C10H14O2 (No. 4) was studied in r2SCAN+rVV10, where its density of states effective mass for electrons equals 18 m_0, its 300 K effective density of conduction-band states NC equals 1.9e+21 per cm³, its E_CB2 − E_CB1 equals 0.00 eV, its effective mass of holes equals 27 m_0, its mh* (DOS) equals 14 m_0 and its 300 K effective density of valence-band states NV equals 1.3e+21 per cm³.
Within r2SCAN+rVV10, CoVS3 (No. 11) is found to have a density of states effective mass for electrons of 7.1 m_0, a 300 K effective density of conduction-band states NC of 4.8e+20 per cm³, a spacing of the two lowest conduction bands in the spin channel of the CBM of 0.05 eV, an effective mass of holes of 1.3 m_0, a mh* (DOS) of 2.6 m_0 and a 300 K effective density of valence-band states NV of 1.1e+20 per cm³.
Sr2CaP2 (No. 72) was studied in r2SCAN+rVV10, where its density of states effective mass for electrons equals 0.56 m_0, its 300 K effective density of conduction-band states NC equals 1e+19 per cm³, its E_CB2 − E_CB1 equals 0.05 eV, its effective mass of holes equals 0.68 m_0, its mh* (DOS) equals 0.93 m_0 and its 300 K effective density of valence-band states NV equals 2.3e+19 per cm³.
Within r2SCAN meta-GGA, ordered Cu3I0.5Br0.5O4 (No. 225) is found to have a density of states effective mass for electrons of 4.9 m_0, a 300 K effective density of conduction-band states NC of 2.8e+20 per cm³, a spacing of the two lowest conduction bands in the spin channel of the CBM of 0.24 eV, an effective mass of holes of 1.8 m_0, a mh* (DOS) of 1.9 m_0 and a 300 K effective density of valence-band states NV of 6.5e+19 per cm³.
CaHf4(PO4)6 (No. 148) was studied in r2SCAN meta-GGA, where its density of states effective mass for electrons equals 7.5 m_0, its 300 K effective density of conduction-band states NC equals 5.2e+20 per cm³, its E_CB2 − E_CB1 equals 0.19 eV, its effective mass of holes equals 12 m_0, its mh* (DOS) equals 9.9 m_0 and its 300 K effective density of valence-band states NV equals 7.8e+20 per cm³.
C18H30Cl2O2P2PtS2 (P-1) was studied in r2SCAN+rVV10, where its density of states effective mass for electrons equals 5.6 m_0, its 300 K effective density of conduction-band states NC equals 3.3e+20 per cm³, its E_CB2 − E_CB1 equals 0.52 eV, its effective mass of holes equals 3.5 m_0, its mh* (DOS) equals 4.8 m_0 and its 300 K effective density of valence-band states NV equals 2.6e+20 per cm³.
Within r2SCAN meta-GGA, veszelyite (Cu2Zn(PO4)(OH)3·2H2O) is found to have a density of states effective mass for electrons of 7.7 m_0, a 300 K effective density of conduction-band states NC of 5.3e+20 per cm³, a spacing of the two lowest conduction bands in the spin channel of the CBM of 0.00 eV, a mh* (DOS) of 24 m_0, a 300 K effective density of valence-band states NV of 2.9e+21 per cm³ and an energy offset ΔE to the next same-spin valence band of 0.00 eV.
Within r2SCAN+U, Ba2TmMoO6 (I4/mmm) is found to have a density of states effective mass for electrons of 2.1 m_0, a 300 K effective density of conduction-band states NC of 7.4e+19 per cm³, a spacing of the two lowest conduction bands in the spin channel of the CBM of 0.18 eV, an effective mass of holes of 4.1 m_0, a mh* (DOS) of 4.5 m_0 and a 300 K effective density of valence-band states NV of 2.4e+20 per cm³.
FrRhF6 (R-3) was studied in r2SCAN meta-GGA, where its density of states effective mass for electrons equals 44 m_0, its 300 K effective density of conduction-band states NC equals 7.4e+21 per cm³, its spacing of the two lowest conduction bands in the spin channel of the CBM equals 0.00 eV, its mh* (DOS) equals 32 m_0, its 300 K effective density of valence-band states NV equals 4.5e+21 per cm³ and its energy offset ΔE to the next same-spin valence band equals 0.57 eV.
Within r2SCAN meta-GGA, Ba3CrO6 (No. 36) is found to have a density of states effective mass for electrons of 16 m_0, a 300 K effective density of conduction-band states NC of 1.6e+21 per cm³, an E_CB2 − E_CB1 of 0.00 eV, an effective mass of holes of 3.3 m_0, a mh* (DOS) of 8.9 m_0 and a 300 K effective density of valence-band states NV of 6.7e+20 per cm³.
Within r2SCAN+U+rVV10, KYCrCl6 (No. 15) is found to have a density of states effective mass for electrons of 11 m_0, a 300 K effective density of conduction-band states NC of 9.6e+20 per cm³, a spacing of the two lowest conduction bands in the spin channel of the CBM of 0.00 eV, an absolute energy difference between the majority- and minority-spin conduction band edges of 1.48 eV, a mh* (DOS) of 12 m_0 and a 300 K effective density of valence-band states NV of 1e+21 per cm³.
CsCoC4O4 (I-4) was studied in r2SCAN meta-GGA, where its density of states effective mass for electrons equals 2.1 m_0, its 300 K effective density of conduction-band states NC equals 7.4e+19 per cm³, its E_CB2 − E_CB1 equals 0.15 eV, its effective mass of holes equals 7.5 m_0, its mh* (DOS) equals 9.4 m_0 and its 300 K effective density of valence-band states NV equals 7.2e+20 per cm³.